DFT results

DD-PBE0 on HSE06 geometries run on baddeleyite (ZrO2), carbon–gallium complex (C(O)–Ga(Zr)), charge 0, spin 1/2, on the O site with 3 Zr at a mean 2.09 Å, about C1 symmetry, nucleus: Zr with 7 O at 2.05 to 2.30 Å and 1 C at 2.76 Å, 2.76 Å from the atom with the most spin (remark: this charge is never the stable one; the isotropic part is numerically unsure by about 3 MHz; the isotropic part lacks core polarization) finished: a_iso(⁹¹Zr) = 12.0 MHz